Computed values

1. Cs2GeF2Br2Cl2 in Fmmm: r2SCAN (remark: doubtful: the cell and its end members may not have kept one structure) enthalpy of mixing ΔH_mix from the I4/mmm end members Cs2GeF2Cl4 and Cs2GeF2Br4 1.191 meV/atom